| compound | space group | system | method | remark | result |
|---|---|---|---|---|---|
| Mg4ZnS3Se2 | Cm | - | PET-OMAD-S (machine-learned potential) | - | bulk modulus 54 GPa |
| IrCu7 | Fm-3m | neutral iridium vacancy, 32-atom cell, Cu-rich | PET-MAD-S 1.6 (machine-learned potential) | - | formation energy 1.61 eV |
| Cd2SnSi2O8 | C2/m | oxygen-site sulfur (site 2 of 4), 1 in 16 | DFT-r2SCAN | - | lattice constant a 13.20 Å; lattice constant b 3.105 Å; lattice constant c 10.29 Å; mean distance from the doped site to its nearest neighbour 2.078 Å; change in volume per atom 2.092 % |
| Ca3HfTi2Ir3Ga3 | Imm2 | - | DFT-r2SCAN | - | transverse speed of sound in a polycrystal 2.315 km/s; elastic Debye temperature 300.7 K |
| Li2MnF5 | C2/c | neutral manganese vacancy, 32-atom cell, from the pure elements | r²SCAN+rVV10 | - | formation energy 7.93 eV |
| Ca2Ni4AlSi3 | P-4m2 | neutral hydrogen in an interstitial position, 30-atom cell, from the pure elements | DFT-PBEsol | - | formation energy -0.27 eV |
| Ba2RhAgN | P4/mmm | nitrogen-site phosphorus, 1 in 6 | DFT-HSE06 | - | density of states within about 0.4 eV of the Fermi level 0.354 states/eV per atom |
| Ca2Ag4ZnAl3 | P-4m2 | silver-site lead (site 3 of 3), 1 in 16 | DFT-PBEsol | - | density of states within about 0.4 eV of the Fermi level 0.485 states/eV per atom |
| HfPo | P63/mmc | - | DFT-r2SCAN | - | density of states within about 0.4 eV of the Fermi level 0.386 states/eV per atom |
| AgGa3Al | P6_3mc | (10-10) slab, 5.1 Å film | DFT-r2SCAN | doubtful | density of states within about 0.2 eV of the Fermi level 0.344 states/eV per atom |
| Pd3SbO8 | R-3m | neutral oxygen vacancy (next to 2 Pd and 1 Sb), 24-atom cell | DFT-r2SCAN | - | mean outward shift of the defect site's first shell of neighbours -0.080 Å; largest shift of a host atom 0.382 Å |
| CsTlK2S2 | Pmn2_1 | - | SCAN | - | formation energy -1.07 eV per atom |
| FeNi6Ge | P4/mmm | iron-site manganese, 1 in 4 | r²SCAN+rVV10 | doubtful: it includes the strain energy of another functional's geometry | substitution energy -0.39 eV |
| CsTlCu2Cl4 | I222 | (100) slab, 18.4 Å film | DFT-r2SCAN | - | ionization energy 5.35 eV |
| RhSn | P-3m1 | rhodium-site cobalt, 1 in 18 | DFT-r2SCAN | - | substitution energy 1.31 eV |
| Ca3Mg4Ge4 | C2/m | germanium-site aluminum (6-fold site), 1 in 12 | DFT-r2SCAN | - | substitution energy 1.32 eV |
| Nb2MoN3 | P-6m2 | neutral Mo vacancy, 48-atom cell | r²SCAN+SOC | - | density of states within about 0.4 eV of the Fermi level 0.315 states/eV per atom |
| Sr2Au4AgGa3 | C222 | - | r²SCAN+SOC | - | density of states within about 0.4 eV of the Fermi level 0.402 states/eV per atom |
| La3In4Ge | I4/mcm | indium-site tin, 1 in 16 | r²SCAN+SOC | - | substitution energy -0.44 eV |
| Hf2Zr2C3 | P-1 | carbon-site boron (next to 3 Hf and 3 Zr), 1 in 12 | vdW-DF3-opt1 | - | density of states within about 0.4 eV of the Fermi level 0.351 states/eV per atom |
| V8Ru | I4/mmm | - | WC | - | density of states within about 0.2 eV of the Fermi level 1.246 states/eV per atom |
| BaVO3Cl | Pnma | chlorine-site selenium, 1 in 8 | DFT-HSE06 | - | theoretical widest gap near the Fermi level 1.810 eV; theoretical gap between filled and empty levels 1.810 eV; net spin moment of the cell 1 μB; largest spin moment on one atom 0.715 μB |
| BaCdOPo | P6_3mc | - | DFT-PBEsol | - | bulk modulus 40 GPa |
| Y3Pd2Al7 | R-3m | palladium-site cadmium, 1 in 8 | DFT-r2SCAN | - | density of states within about 0.4 eV of the Fermi level 0.434 states/eV per atom |
| Fe2PtPd | P4/mmm | (110) slab, 9.5 Å film | GAM | - | work function 4.44 eV |
| NiGeP3 | Cc | (010) slab, 21.1 Å film | HISS | doubtful: it includes the strain energy of another functional's geometry | surface energy 0.66 J/m² |
| Ca2FeN2 | C2/m | - | DFT-r2SCAN | not the ground state; doubtful: the run may have ended in a false, metastable or unconverged electronic or spin state | density of states within about 0.4 eV of the Fermi level 0.237 states/eV per atom; spin polarisation near the Fermi level -31.52 %; largest spin moment on one atom 1.728 μB |
| TiCu2Al | Fm-3m | Re substituting for Cu, 25% Re | DFT-r2SCAN | - | density of states within about 0.4 eV of the Fermi level 0.496 states/eV per atom |
| LaScIn | P4/nmm | - | PET-OMAD-S (machine-learned potential) | - | elastic constant C11 66.89 GPa; elastic constant C12 40.31 GPa; elastic constant C13 39.28 GPa; elastic constant C33 72.62 GPa; elastic constant C44 -10.70 GPa |
| Zr6GaBi | Pm-3 | - | DFT (LDA) | - | density of states within about 0.4 eV of the Fermi level 1.247 states/eV per atom |
| Y3LuN2Bi2 | Imma | - | DFT-PBEsol | - | formation energy -1.36 eV per atom |
| Zr2Co6B | Fm-3m | - | PBEsol+DMFT | - | largest lasting moment of a d shell in the paramagnet 0.272 μB; largest instantaneous moment of a d shell 1.434 μB |